Computed values

formula & case & functional & remark & result \\
\hline
CoSi$_{2}$(110) slab with one C atom substituted at the Si site 1.9 Å below its Co/Si-terminated surface & - & r2SCAN+rVV10 on rescaled rev-vdW-DF2 geometries & the same calculation in rev-vdW-DF2 missed its lab check on pure metals & formation energy of substitutional C at the Si site with respect to CH$_{4}$(g) − 2 H$_{2}$(g) and Si(s) 3.55 eV; energy of segregation from the corresponding site 3.8 Å deep to this site (negative if favorable) -0.55 eV \\
O in place of one Si atom 5.1 Å below the Si-terminated C49-TiSi2(021) surface & axes a < c < b, O relaxes off the site & RPBE on rescaled rev-vdW-DF2 geometries & the same calculation in rev-vdW-DF2 missed its lab check on pure metals; the real surface would probably be partly covered by its own adatoms & formation energy of substitutional O on the Si site relative to H$_{2}$O(g) − H$_{2}$(g) and Si(s) 2.37 eV \\
Ta_Al in RhAl(110) (Al/Rh-terminated, site depth 4.3 Å) & - & rev-vdW-DF2 & this method missed its lab check on pure metals & substitution energy of Ta for Al relative to bulk Ta and bulk Al 1.50 eV \\
NiAl(110) slab with one H atom substituted at the Ni site 4.2 Å below its Al/Ni-terminated surface & H sits at the side of the vacancy, whose formation is included & RPBE on rescaled rev-vdW-DF2 geometries & the same calculation in rev-vdW-DF2 missed its lab check on pure metals & substitution energy (H taken from gaseous ½ H2, Ni returned to ferromagnetic solid Ni) 1.53 eV \\
Br in place of one Si atom in the top plane of the Si-terminated MnP-type RhSi(011) surface & indexed with b < a < c & rev-vdW-DF2 & this method missed its lab check on pure metals & Br_Si defect formation energy with chemical potentials fixed by gas-phase HBr minus ½ H$_{2}$ for Br and the elemental solid for Si 0.25 eV \\
one Zn atom filling a monovacancy 3.7 Å beneath the Rh(100) surface & - & rev-vdW-DF2 & this method missed its lab check on pure metals & substitution energy of Zn for Rh relative to bulk Zn and bulk Rh -0.33 eV \\
Ru_Ti point defect 4.2 Å beneath the Al-terminated (110) surface of γ-TiAl & Miller indices refer to the four-atom cell & rev-vdW-DF2 & this method missed its lab check on pure metals & substitution energy of Ru for Ti relative to bulk Ru and bulk Ti 0.04 eV \\
Si in place of one Ta atom 0.8 Å below the Si-terminated TaSi2(10-12) surface & Si relaxes off the site & r2SCAN+rVV10 on rescaled rev-vdW-DF2 geometries & the same calculation in rev-vdW-DF2 missed its lab check on pure metals & substitution energy of Si for Ta relative to bulk Si and bulk Ta 2.72 eV; energy of segregation from the corresponding site 4.2 Å deep to this site (negative if favorable) -1.66 eV \\
Ir atom occupying an Ta site in amorphous Cu$_{50}$Ta$_{50}$ & mean value over the sites sampled & RPBE on r2SCAN geometries & not checked against measurements; a learned potential made the glass; only 2 sites gave a value & site-substitution energy against elemental bulk Ir and Ta -0.97 eV \\
F in place of one Pd atom 3.9 Å below the Pd(100) surface & - & rev-vdW-DF2 & this method missed its lab check on pure metals & F_Pd defect formation energy with chemical potentials fixed by gas-phase HF minus ½ H$_{2}$ for F and the elemental solid for Pd 2.64 eV \\
Zr in place of one Al atom 2.2 Å below the Al/Ir-terminated IrAl(110) surface & - & BEEF-vdW on rescaled rev-vdW-DF2 geometries & the same calculation in rev-vdW-DF2 missed its lab check on pure metals & substitution energy of Zr for Al relative to bulk Zr and bulk Al 0.34 eV; energy of segregation from the corresponding site 4.4 Å deep to this site (negative if favorable) -0.36 eV \\
one Mo atom filling a monovacancy 3.6 Å beneath the Cu(100) surface & - & r2SCAN+rVV10 on rescaled rev-vdW-DF2 geometries & the same calculation in rev-vdW-DF2 missed its lab check on pure metals & substitution energy of Mo for Cu relative to bulk Mo and bulk Cu 1.98 eV; energy of segregation from the corresponding site 5.4 Å deep to this site (negative if favorable) 0.12 eV \\
one Hf atom in Ru(10$\bar{1}$0) (substitutional site, top surface layer) & - & rev-vdW-DF2 & this method missed its lab check on pure metals & substitution energy of Hf for Ru relative to bulk Hf and bulk Ru -1.80 eV; energy of segregation from the corresponding site 4.6 Å deep to this site (negative if favorable) -1.08 eV \\
one Sb atom filling a monovacancy 1.8 Å beneath the Ir(100) surface & - & RPBE on rescaled rev-vdW-DF2 geometries & the same calculation in rev-vdW-DF2 missed its lab check on pure metals; the real surface reconstructs, unlike this one; metastable, as the impurity lies over 1 eV lower away from the site & substitution energy of Sb for Ir (Sb referenced to gas-phase SbH$_{3}$ minus 3/2 H$_{2}$, Ir to solid Ir) 0.23 eV; energy of segregation from the corresponding site 3.8 Å deep to this site (negative if favorable) -0.07 eV \\
one Ga atom filling a monovacancy 2.2 Å beneath the W(110) surface & - & RPBE on rescaled rev-vdW-DF2 geometries & the same calculation in rev-vdW-DF2 missed its lab check on pure metals & substitution energy of Ga for W (Ga referenced to gas-phase GaH$_{3}$ minus 3/2 H$_{2}$, W to solid W) -0.22 eV; energy of segregation from the corresponding site 4.4 Å deep to this site (negative if favorable) 0.16 eV \\
Sn_Co in CoSi(100) (Co/Si-terminated, site depth 0.9 Å) & tin relaxes away from the ideal site & r2SCAN+rVV10 on rescaled rev-vdW-DF2 geometries & the same calculation in rev-vdW-DF2 missed its lab check on pure metals; the slab may have a lower magnetic state; the clean slab may be magnetic & substitution energy (Sn taken from solid α-Sn, Co returned to ferromagnetic solid Co) 0.30 eV \\